| Compound | Space group | System | Method | Remark | Result |
|---|---|---|---|---|---|
| hydroxylated monoclinic HfO2(-111), with 2.3 terminal OH and 2.3 bridging OH per nm² | - | O atom (in C2CoNO3; bonded to C; one of 2 alike) of the adsorbed product of the step Co(CO)3(NO) → Co(CO)2(NO)* + CO, coverage 0.76 per nm² | PBEsol ΔSCF on r²SCAN+rVV10 geometries | not checked against measurements; the product may have lower forms; less sure, as electrons probably drifted into a level that the hole pulls down | O 1s XPS chemical shift referenced to the O atom bonded to C in the free Co(CO)3(NO) molecule -1.86 eV |
| C | Fd-3m | Sn substitutional paired with interstitial C, charge -2, Cs symmetry, local vibrational mode: the 2nd highest of 6 found about its light atoms | HSE06 at r²SCAN's lattice | the defect has a further local mode, which wasn't calculated | harm. freq. 1668 1/cm |
| diffusive transport of beryllium along the Rh(111)/TiN(111) coincidence interface (TiN terminated by Ti) | - | periodic interface cell with 16:13 surface cells, 13.9° between the lattices, TiN strain -0.4% × -0.4% | RPBE | the same calculation in r2SCAN missed its lab check; an idealized interface; metastable, as the host can rebuild around the defect | relative energy of the substitutional Be–vacancy pair on Rh sites, referenced to the most stable Be state there 1.34 eV |
| Nb(110) with 0.8×10¹⁴ cm⁻² Br adsorbed on the terrace | - | etch step *NbBr2 + *Br → NbBr3(g) (the Nb is an adatom, and takes Br from the terrace), A = 1.23 nm² per surface cell | transition-state theory on RPBE//r²SCAN+rVV10 | not checked against measurements; a higher saddle may lie on the way; the products lie above the transition state | log10 of the barrier-crossing rate constant in s⁻¹ at 25 °C 4.3; log10 of the barrier-crossing rate constant in s⁻¹ at 250 °C 7.8; log10 of the barrier-crossing rate constant in s⁻¹ at 600 °C 9.6 |
| gas-phase dissociative electron attachment e⁻ + P(NH2)(NHtBu)2 → P(NH2)(NHtBu)⁻ + NHtBu | - | - | PBE0-D3(BJ)//ωB97X-D3(BJ) | not checked against measurements | thermochemical threshold E_th(0 K) 2.71 eV |
| a free-standing (101) film of 8 cation layers cut from polar orthorhombic (Pca21) Hf0.5Zr0.5O2 | - | polar axis c, Hf and Zr in alternate planes, with 2 H2O taken up on each face per 37 Å² cell | r²SCAN+rVV10 | not checked against measurements; the bare film is only metastable; it may have no barrier to the lower form; sensitive to the arrangement of H; only metastable | Δ(E_vac − E_VBM) relative to the bare film (bulk VBM, mean of the two faces) -0.74 eV |
| N1 Nb1 | P-6m2 | Hf diffusion by exchange with a vacancy, replacing niobium, with a niobium-site vacancy as its partner | RPBE on r²SCAN geometries | not checked against measurements | E_b(solute–vacancy), with E_b > 0 for attraction 0.34 eV |
| bilayer of GaSe-type Ga2SSe (Se-Ga-Ga-S from the bottom) on ZrS2 in AbC AbbA stacking | - | stacking order: bottom → top, anions: uppercase, in-plane lattices: strained to match | optB86b-vdW | not checked against measurements | E_v vs. top-surface vacuum level -6.210 eV; E_C − E_vac,top -5.602 eV |
| bare molybdenum (110) substrate | - | band of the twist of NH2 bonded to two Mo (mixed with the wag of NH2 bonded to two Mo; the higher in wavenumber of 2 such; one mode per cell) at the reacting site after the step N2H4 → NH2* + NH2* (N2H4 dissociates at its N-N bond), A_cell = 1.1 nm² | r²SCAN+rVV10 | such values missed their lab check in r2SCAN+rVV10; the product may have lower forms | harm. freq. 674 1/cm; harmonic band position after H → D exchange 495 1/cm |
| C1 N1 Ti2 | I41/amd | In diffusion by exchange with a vacancy, ordered-alloy cell, substitutional defect at Ti as a complex with a Ti monovacancy | RPBE on r²SCAN geometries | the same calculation in r2SCAN missed its lab check | Q at fixed vacancy concentration 3.81 eV |
| reaction Al(N(CH3)2)2* → Al(N(CH3)2)* + N(CH3)2* on Al-terminated NiAl(100) | - | - | harmonic transition-state theory on rev-vdW-DF2 | this method missed its lab check on barriers | log10(k_1/s⁻¹), forward step, T = 200 °C 5.0; log10(k_1/s⁻¹), forward step, T = 300 °C 6.5; log10(k_1/s⁻¹), forward step, T = 400 °C 7.5; log10(k_rev/s⁻¹) at 300 °C, per site at unit coverages 4.7 |
| amorphous In-Zn oxide (In:Zn = 1:3) | - | O atom (neighbours Zn at 1.89 Å (which has 3 O), Zn at 1.95 Å (4 O), Zn at 1.97 Å (5 O), In at 2.14 Å (5 O); 2.17 Å from the defect) at an O vacancy (charge 0; the missing O was bonded to 1 In and 3 Zn; nearest metals In at 1.7 Å, Zn at 1.8 Å, Zn at 2.1 Å, Zn at 2.5 Å and In at 3.3 Å) | r²SCAN with a full core hole | such values missed their lab check; a learned potential made the glass; it may ionize in a larger cell | O K-edge XAS onset shift vs. the same atom in the defect-free structure 0.19 eV; change in oxygen K-edge X-ray absorption centroid energy from that of the same atom without the defect 0.13 eV |
| α-cristobalite SiO2(101) with 4.9 single silanols per nm² | - | band of the antisymmetric Ir-C stretch of CH bonded to two C and Ir (mixed with the skeletal bend at CH bonded to two C and Ir; rock of CH2 bonded to two C; the higher in wavenumber of 2 such; 2 modes per cell) at the reacting site after the step O-H* + Ir(EtCp)(cod) → O-Ir(cod)* + EtCpH (cod = 1,5-cyclooctadiene), 1.6 nm² cell | PBEsol | not checked against measurements; another conformer than in r2SCAN+rVV10; the product may have lower forms | IR intensity per cell from the dynamic dipole normal to the surface 0.1 km/mol |
| Fe-doped wurtzite AlN with Fe on 8.33% of cation sites | - | 0 GPa, Al44Fe4N48 quasirandom supercell, single configuration, one polar domain | HSE06 | the same calculation in r2SCAN+rVV10 missed its lab check | piezoelectric strain constant d33 5.4 pm/V; piezoelectric strain constant d31 -2.2 pm/V; piezoelectric strain constant d15 -2.5 pm/V; substrate-clamped piezoelectric response d33,f along c 4.01 pm/V |
| amorphous gallium zinc oxide with an atomic Ga:Zn ratio of 1:5 | - | O atom (bonded to 1 Ga and 3 Zn; 3.34 Å from the defect) at an O vacancy (charge 0; the missing O was bonded to 4 Zn; nearest metals Zn at 1.5 Å, Zn at 1.8 Å, Zn at 1.9 Å, Zn at 2.5 Å and Zn at 3.3 Å) | r²SCAN | such values missed their lab check; a learned potential made the glass | C_Q(¹⁷O) -4.62 MHz; electric-field-gradient (EFG) asymmetry η 0.23 |
| (111) surface of germanium with every outermost atom terminated by a single hydrogen atom | - | etch step (*Ge)SiF3 + HCl(g) → *GeH + SiClF3(g) (HCl breaking the last Si-Ge back bond), 1.25 nm² slab model | r²SCAN+rVV10 | not checked against measurements | energy of adsorption before reaction (negative = favourable) -0.19 eV; reaction energy from separated reactants to separated products -0.57 eV; energy of the adsorbed products relative to the separated reactants -0.76 eV; energy required to desorb the volatile reaction product 0.19 eV |
| diffusion of the pair of substitutional Mg and a vacancy on Si sites in bulk C11b MoSi2 | - | - | RPBE | not checked against measurements | energy barrier for migration 0.78 eV |
| substitutional N on an O site near the amorphous SiO2/amorphous InGaZnO4 interface | - | layer: amorphous InGaZnO4, distance from interface 1: 1.3 Å, bonded atoms: 1 Ga + 2 In | HSE06 | one site in one model; the glass itself may hold the carrier; includes a wider rearrangement of the stack; a lower state of another sort isn't counted; not converged with the cell's size; an unsure charge correction; this method missed its lab check; includes rebonding | ΔQ between the relaxed geometries of charge states +5 and 0 42.9 amu^½ Å |
| gas-phase dissociative electron attachment e⁻ + Mg(EtCp)(OH) → Mg(EtCp) + OH⁻ | - | - | r²SCAN-D4//ωB97X-D3(BJ) | not checked against measurements | thermochemical threshold E_th(0 K) 2.88 eV |
| amorphous oxide with a metal composition of In:Ga:Zn = 4:1:1 | - | O atom (neighbours Ga at 1.89 Å (which has 5 O), In at 2.07 Å (5 O), In at 2.24 Å (5 O)), melt-quench model no. 5, without defects, 1 eV smearing, energy calibration from the experimental ZnO peak position | r²SCAN with a full core hole | such values missed their lab check; a learned potential made the glass | E_onset (O K-edge, σ = 0.25 Mb) 531.28 eV; intensity-weighted mean energy of the O K-edge absorption (528–548 eV) 538.36 eV; energy of the 1st of 3 peaks in the oxygen K-edge X-ray absorption spectrum 533.3 eV; position of the 2nd of 3 oxygen K-edge absorption peaks 537.3 eV; E_peak (O K-edge absorption, peak 3 of 3) 544.6 eV |
| the reaction 8/3 MoSi2(s) + Mo(C6H6)2(g) → 11/3 MoC(s) + 16/3 SiC(s) + 3 CH4(g) | - | - | optB88-vdW//rev-vdW-DF2 | this method missed its lab check, putting depositions too far uphill | reaction energy (electronic) -6.71 eV; reaction Gibbs energy at 200 °C with all gaseous species at partial pressures of 1 bar -8.01 eV; reaction Gibbs energy at 300 °C with all gaseous species at partial pressures of 1 bar -8.20 eV; reaction Gibbs energy at 400 °C with all gaseous species at partial pressures of 1 bar -8.39 eV |
| H-terminated Si(001)-(2×1) except at the reaction site | - | reaction SiH3Cl(g) → SiH2Cl* + H* (dissociative adsorption) at neighbouring atoms of two dimers in one row (bare Si and bare Si), lateral cell area of 2.36 nm² | RPBE//r²SCAN+rVV10 | r2SCAN+rVV10 missed its lab check on barriers; a barrierless path may exist | activation energy from the adsorbed state -0.03 eV; relative energy of the transition state (zero = separated reactants) 0.07 eV; activation energy of the reverse reaction 2.09 eV; E_a,overall (largest energy increase from any state to a later one) 0.10 eV |
| Nb1 Si2 | P6222 | cleavage along the (0001) plane, C40 structure, cleaved between layers 2.19 Å apart, both surfaces terminated by Nb and Si | r²SCAN | r2SCAN probably overstates the clean faces' magnetism | tensile stress across the cleavage plane when rigidly opened by 0.15 Å 20.6 GPa; tensile stress across the cleavage plane when rigidly opened by 0.3 Å 31.8 GPa; tensile stress across the cleavage plane when rigidly opened by 0.45 Å 36.4 GPa; tensile stress across the cleavage plane when rigidly opened by 0.54 Å 37.0 GPa; tensile stress across the cleavage plane when rigidly opened by 0.6 Å 36.8 GPa; tensile stress across the cleavage plane when rigidly opened by 0.8 Å 33.8 GPa |
| a Si dangling bond (backed by two Si and one O) with added SH near the interface of HfO2 on Si(001) | - | 0.6 Å into the Si from interface 2, the lower (001) face of Si against HfO2 | HSE06 | one site in one model; the site was built around H, so may be tight; a lower structure may be missing; the passivant also bonds to other atoms; not checked against measurements | binding energy of SH at the defect relative to a free SH radical (positive if bound), same charge 0 before and after 3.20 eV; SH dissociation energy to the free SH radical, Fermi level at the valence-band edge of silicon 2.88 eV; SH-radical binding energy, positive if bound, Fermi level at the gap center of Si 3.20 eV; binding energy relative to an isolated SH radical (positive if bound), E_F at the Si conduction-band minimum 3.08 eV |